[RPBE ΔSCF on r2SCAN+rVV10 geometries] clean (111) surface of copper, Cl atom (in BCl2; bonded to B, and to Cu of the surface) of the adsorbed product of the step BCl3 → BCl2* + Cl*, at a coverage of 1.14/nm² (remark: not checked against measurements; the product may have lower forms): Cl 2p3/2 BE shift (after adding the work function of the surface without adsorbates, reference: Cl attached to B in BCl3 vapor) = -3.06 eV
[RPBE on rescaled r2SCAN geometries] NbSi2 [P6222], O trapped at a vacancy of Nb (remark: not checked against measurements): log₁₀ c_v for 50% O trapping at 100 °C (c_v in vacancies per host atom) = -22.3, log₁₀ c_v for 50% O trapping at 400 °C (c_v in vacancies per host atom) = -12.7, log₁₀ c_v for 50% O trapping at 800 °C (c_v in vacancies per host atom) = -8.3
[PBEsol] Pca2₁ HfO2 with 6.25% La on cation sites, compensated by vacancies on 1.56% of O sites, biaxially strained (-1%) (001) film, single Hf30La2O63 SQS, coherent polarization reversal through the tetragonal structure (remark: the same calculation in r2SCAN+rVV10 missed its lab check; the tetragonal structure is distorted; real films switch at far lower fields): intrinsic coercive field from the maximum slope of the switching path, forward = 19.8 MV/cm, intrinsic E_c from the steepest slope of the path (backward) = 9.9 MV/cm
[r2SCAN] amorphous In-Ga-Zn-O (In:Ga:Zn = 4:1:1), O atom (bonded to 3 In at 2.00 to 2.15 Å), melt-quench model no. 7, without defects (remark: such values missed their lab check; a learned potential made the glass): C_Q(¹⁷O) = 3.91 MHz, asymmetry parameter η of the electric field gradient tensor = 0.48
[r2SCAN+rVV10 with HSE06 band edges] cristobalite-like GeSe2 [I-42d], interstitial Li (remark: the carriers may be the host's own; a lower state may be missing; a further charge may be stable): only stable charge state = 1 e
[RPBE on r2SCAN geometries] NbC [Fm-3m], Re migration by the vacancy mechanism, on Nb's site, paired with a vacancy of Nb (remark: not checked against measurements; the ideal crystal is unstable in this method; activation energies built on it missed their lab check): migration barrier in all three dimensions = 4.28 eV, energy of the highest solute–vacancy exchange transition state above the lowest-energy solute–vacancy pair = 3.55 eV
[HISS] oxygen vacancy in amorphous In–Ga–Mg–O (In:Ga:Mg = 1:1:1), E_F = E_CBM, μ = ½E(O2) (remark: a learned potential made the glass; not checked against measurements): standard deviation of the formation energy over sites, charge state +2 = 0.67 eV
[HSE06 ΔSCF on r2SCAN+rVV10 geometries] AlN(10-10), with one OH on each top Al and one H on each top N, Si atom (in SiH3; bonded to 3 H, and to O of the surface) of the adsorbed product of the step O-H* + SiH3(NiPr2) → O-SiH3* + HNiPr2, coverage 1.08 per nm² (remark: its lab check passed, but had no case like this; the surface is metastable, as it has a lower form; the product may have lower forms): Si 2p3/2 binding energy (referenced to the vacuum level of the adsorbate-free surface, calibrated to one measured line) = 106.16 eV
[optB86b-vdW] bilayer of MoSiGeN4 (N-Si-N-Mo-N-Ge-N from the bottom) on MoSiGeN4 (N-Ge-N-Mo-N-Si-N from the bottom) in AbBcBbA AbBcBbA stacking, stacking notation starts at the bottom, capitals mark anions (remark: not checked against measurements): energy relative to AbBcBbA BcCaCcB stacking = 64.88 meV per unit cell, interlayer spacing d (between the facing atomic planes) = 3.493 Å
[rev-vdW-DF2//r2SCAN+rVV10] Si0.5Ge0.5(100) (2×1) reconstruction with one Cl on each atom of the dimers, etch step Cl(g) → Cl (on its neighbour Si), with none of the surface's bonds parted (the first reaction of Cl• near the Si-Si back bond of (*GeCl)(*Si)2SiCl), near the site: one Si atom starts bonded to Si at 2.35, Ge at 2.38, Ge at 2.40, Ge at 2.40 Å, 1.22 nm² cell (remark: r2SCAN+rVV10 missed its lab check on barriers; another bond may react more easily; its electronic state is in doubt; one random arrangement of the alloy; semilocal DFT tends to lower or remove radicals' barriers; the etchant has already bound at the start; the saddle covers only part of the step; the saddle may be that of another motion): E_b,rev = 0.22 eV
[PBEsol at r2SCAN's lattice] m-HfO2, Ta_Hf–Si_Hf center, charge 0, C1 symmetry, local vibrational mode: the 2nd highest of 2, mainly a stretch of O-Si (remark: its lab check passed, but had no case like this; may lie within the host's longitudinal optical band): ω_harm = 792 cm⁻¹
[ωB97X-D3(BJ)] protonolysis reaction RuHCl3(g) + H2(g) → RuH2Cl2(g) + HCl(g) (remark: a ground state's spin is unsure): entropy change from separated reactants to the transition state on the singlet potential energy surface at 298 K and 1 bar = -104.4 J/(mol K), ΔZPE‡ (singlet, relative to separated reactants) = 7.1 kJ/mol
[harmonic transition-state theory on rev-vdW-DF2] splitting of RhCl(CO)2* into co-products RhCl(CO)* and CO* on the (100) face of rhodium (remark: this method missed its lab check on barriers; it probably has a faster way to split): log10 k_fwd (s⁻¹) at 200 °C = 12.2, log10 k_fwd (s⁻¹) at 300 °C = 12.3, log10 k_fwd (s⁻¹) at 400 °C = 12.4, log10 of the reverse rate coefficient in s⁻¹ per surface site at 300 °C, for unit coverages of the reacting species = 9.2, log10 of the reactive uptake coefficient per gas-surface collision at T = 300 °C = 0.0
[r2SCAN-D4//ωB97X-D3(BJ)] gaseous CoCp(CO)(NCMe), name: (acetonitrile)(carbonyl)(cyclopentadienyl)cobalt (remark: a ground state's spin is unsure): ΔE_elec(triplet − singlet) = 0.50 eV
[DD-PBE0 on HSE06 geometries] HfSiO4 [I41/amd], Mn on Hf's site, charge -1, spin 2, about C2v symmetry: integrated spin density summed over all Hf sites = 0.01 electrons, integrated spin density summed over all Mn sites = 3.83 electrons, integrated spin density summed over all O sites = 0.15 electrons, integrated spin density summed over all Si sites = 0.01 electrons
[r2SCAN+rVV10] wurtzite Al0.67Sc0.33N(0001) film sandwiched between Ti-terminated TiN(111) electrodes under short-circuit conditions, 8 cation planes thick, ordered alloy with zigzag chains of the rarer cation, rock-salt TiN strained to fit the film, abrupt single-domain model, with 1/3 N removed and 1/3 O added for each outermost cation at its top interface, polarized toward the top interface, at the interface that the polarization points toward (remark: not checked against measurements; the electrode is strained by up to 5.6%): distance along the interface normal from the film's last cations to the 1st electrode layer = 2.58 Å, buckling of the first electrode layer = 0.13 Å, QTAIM charge per unit area on the closer half of the electrode = 0.41 e/nm², average net Bader charge of the outermost N in the film = -2.28 e, average net Bader charge of the outermost O in the film = -1.63 e, height of the film's outermost N atom relative to its last cation plane = -0.66 Å
[harmonic transition-state theory on rev-vdW-DF2] reaction Ni(tmeda)Cl* → NiCl* + tmeda* on Ni(111), tmeda: tetramethylethylenediamine (remark: this method missed its lab check on barriers; only an estimate, as no saddle converged): log10 k_fwd (s⁻¹) at 200 °C = -0.2, log10 k_fwd (s⁻¹) at 300 °C = 2.1, log10 k_fwd (s⁻¹) at 400 °C = 3.7, log10 of the reverse rate coefficient in s⁻¹ per surface site at 300 °C, for unit coverages of the reacting species = 9.0
[HSE06] ordered Hf0.5Zr0.5O2 [Pc, No. 7], N_O, O site, 2 Hf + 2 Zr neighbours at a mean 2.19 Å, net moment 1 μB at charge +6 and 0 μB at charge +5 (remark: it has rearranged away from the named sites; one charge is never the lowest (negative U); an unsure charge correction; a lower structure may be missing): configuration coordinate displacement ΔQ for the +6/+5 transition = 3.50 amu^½ Å, largest shift in atomic position between the relaxed +6 and +5 charge states = 0.17 Å
[binary-encounter-Bethe (BEB) theory on G0W0 levels//ωB97X-D3(BJ)] gaseous Mg(O2CH)2, name: bis(formato)magnesium (remark: this method missed its lab check): σ_max (total electron-impact ionization) = 11.8 Å²
[HSE06] MgO [Fm-3m], Co on Mg's site, charge +2, spin 1/2, about D3d symmetry, nucleus: O with 1 Co at 1.92 Å and 5 Mg at 2.13 to 2.36 Å, 1.92 Å from the atom with the most spin, mean of 6 alike: ¹⁷O isotropic hyperfine coupling constant = -2.36 MHz, electron–nuclear dipolar coupling constant T for ¹⁷O (A∥ = A_iso + 2T) = 9.04 MHz, C_Q(¹⁷O) = -6.52 MHz, η_Q = 0.12, atomic spin population (Voronoi partitioning) = -0.030 electrons, p-orbital spin population in the atom's PAW sphere = -0.027 electrons
[RPBE//r2SCAN+rVV10] 6-fold site of α-AlF3(01-12), reaction Al* + 3 F* + CF3COOH(g) → Al vacancy + AlF2(CF3COO)(g) + HF(g) at a top Al atom (originally bonded to 6 F), simulation cell with a 1.92 nm² cross-section parallel to the surface (remark: r2SCAN+rVV10 missed its lab check on which materials etch): energy change of the overall reaction per etched atom = 3.24 eV
[r2SCAN ΔSCF on r2SCAN+rVV10 geometries] amorphous InGaZnO4 with 6.9 OH groups/nm², C atom (bonded to 3 H and N; one of 6 alike) of intact adsorbed In(NMe2)3, at a coverage of 0.86/nm² (remark: its lab check passed, but had no case like this; one small patch, and a learned potential made the glass; the surface is metastable, as it has a lower form): C 1s binding energy (referenced to the vacuum level of the adsorbate-free surface, calibrated to one measured line) = 290.65 eV
[r2SCAN-D4/SMD//B3LYP-D4] the aqueous cleavage of the Si-Si bond of Si(OH)3-Si(OH)3 (a cluster model of silicon) by water, 3 further explicit waters, in pure water, associative path (remark: this method missed its lab check): Δ‡G at 25 °C (greatest increase from the reactants or any preceding local minimum) = 105.2 kJ/mol, log10 of the per-bond transition state theory rate in s⁻¹ at 25 °C in pure H2O = -5.6
[PBEsol on HSE06 geometries] β-Ga2O3 [C2/m], Hf on Ga's site next to interstitial O, charge 0, spin 1/2, on the Ga site with 6 O at a mean 2.00 Å, about C1 symmetry, nucleus: Hf with 7 O at 2.04 to 2.22 Å, part of the defect, 2.08 Å from the atom with the most spin (remark: this charge is never the stable one; the isotropic part lacks core polarization): ¹⁷⁷Hf isotropic hyperfine parameter a_iso = -21.3 MHz, ¹⁷⁷Hf anisotropic hyperfine parameter b (A∥ = a + 2b) = -0.59 MHz
[r2SCAN+rVV10] freestanding hexagonal BN monolayer with one B atom replaced by Zn and one H atom adsorbed next to it: favored charge state with the Fermi energy at the gap centre = 0.00 e
[LAK with a full core hole on r2SCAN geometries] amorphous In2O3, O atom (neighbours In at 2.10 Å (which has 6 O), In at 2.11 Å (6 O), In at 2.23 Å (6 O), In at 2.32 Å (6 O)), pristine structure from quench run 5, 1 eV line broadening, absolute energy scale set by the measured peak of ZnO (remark: such values missed their lab check; a learned potential made the glass): O K-edge absorption onset at a cross section of 0.25 Mb = 531.38 eV, O K-edge XAS centroid (528–548 eV) = 538.36 eV, O K-edge XANES peak energy (peak 1 of 2) = 533.5 eV, energy position of oxygen K-edge XANES peak 2 of 2 = 538.7 eV
[HISS] C [Fd-3m], O on C's site next to a vacancy of C, net spin 1 μB at charge +1 and 2 μB at charge 0 (remark: may be a broken-symmetry spin state): configuration coordinate displacement ΔQ for the +1/0 transition = 0.36 amu^½ Å, largest shift in atomic position between the relaxed +1 and 0 charge states = 0.06 Å
[HSE06 on r2SCAN geometries] amorphous In-Ga-Zn-O (In:Ga:Zn = 10:1:1), O atom (bonded to 3 In and 1 Zn at 1.90 to 2.37 Å), melt-quench model no. 6, without defects (remark: such values missed their lab check; a learned potential made the glass): C_Q(¹⁷O) = -2.11 MHz
[PBEsol on r2SCAN geometries] α-quartz SiO2(0001) with 9.7 geminal silanols per nm², after 6.3 exchanges per nm² of OH for Cl, one impact of a neutral 50 eV Ar atom, incident along the normal, aimed at a point 0.1 Å from the highest Si atom, on a line that passes 1.97 Å from Cl 2.7 Å above the top and 1.32 Å from H 1.7 Å above the top, slab at 0 K (remark: not checked against measurements; a longer run might end differently; one trajectory, not a mean): energy of the relaxed post-impact slab and all outgoing species at rest, relative to the initial slab plus the isolated projectile = 3.25 eV
[PBEsol at r2SCAN's lattice] GaN, N_i–Mn_Ga center, charge -1, Cs symmetry, local vibrational mode: the 2nd highest of 3 (remark: may lie within the host's longitudinal optical band): ω_harm = 760 cm⁻¹
[HSE06 ΔSCF on r2SCAN geometries] amorphous In-Ga-Zn oxide (In:Ga:Zn = 2:1:1), Ga atom (with a share of the trapped electrons; neighbours O at 1.89, 1.94 and 2.01 Å; nearest metal Zn at 2.47 Å; 1.8 Å from the defect) at an O vacancy holding one H (charge -1; as H on metal; the missing O was bonded to 1 In, 1 Ga and 1 Zn; nearest metals Zn at 1.5 Å, Ga at 1.8 Å, In at 2.0 Å, Ga at 2.7 Å and Zn at 3.5 Å) (remark: not checked against measurements; a learned potential made the glass; the structure isn't a minimum in HSE06; it may ionize in a larger cell; metals trap two of the electrons, and in HSE06 such forms are almost never as stable as charge +1; without the cell's charged background, about 0.2 eV higher per unit of positive charge): Ga 2p chemical shift in binding energy, referenced to the average of all Ga sites in the defect-free film = -0.42 eV
[r2SCAN ΔSCF on r2SCAN+rVV10 geometries] Mo(110)-(2×1) with 0.5 ML of O in threefold hollow sites, C atom (in C4H10O3P; bonded to 3 H and C) of reacted BuPO3H2 (split into C4H10O3P (on Mo) and H (on O)), at a coverage of 0.55/nm² (remark: not checked against measurements; other products may be lower; the hole is probably overscreened in this small cell): core-level C 1s binding-energy shift (relative to C bonded to 3 H and C in gaseous BuPO3H2, after adding the adsorbate-free surface's work function) = -0.54 eV, final-state (screening) part of the C 1s shift (relative to C bonded to 3 H and C in gaseous BuPO3H2, after adding the adsorbate-free surface's work function) = -1.03 eV